DFT results

| formula | space group | functional | ΔEf [eV per atom] |
|---|---|---|---|
| Ga3Al3P4As2 | P3m1 | GGA-PBEsol | -0.44 |